crystal & symmetry & functional & result \\
\hline
C13H11N3O2 & Cc, monoclinic & r2SCAN+rVV10 & average net Bader charge per C atom 0.09 e; average net Bader charge per H atom 0.11 e; average net Bader charge per O atom -0.54 e; average net Bader charge per N atom -0.46 e \\
Na2CeNpS4 & P2/m & DFT-r2SCAN & average net Bader charge per Na atom 0.87 e; average net Bader charge per Ce atom 1.86 e; average net Bader charge per Np atom 1.89 e; average net Bader charge per S atom -1.37 e \\